Calculated properties

When P-4m2 AlInP2(100) [zincblende (110)] on Pnma PbBi2S4(001) is calculated with r2SCAN+rVV10 with HSE06 band edges (remark: this method missed its lab check), the conduction band offset E<sub>c</sub>(AlInP<sub>2</sub>) − E<sub>c</sub>(PbBi<sub>2</sub>S<sub>4</sub>) is 0.96 eV. We ran r2SCAN+rVV10 with HSE06 band edges on the K2NiF4-type Ba<sub>2</sub>ZrS<sub>4</sub> (001)/sillenite-type Bi<sub>12</sub>GeO<sub>20</sub> (100) heterojunction (remark: this method missed its lab check) and found that its conduction band offset E<sub>c</sub>(Ba<sub>2</sub>ZrS<sub>4</sub>) − E<sub>c</sub>(Bi<sub>12</sub>GeO<sub>20</sub>) is -0.89 eV.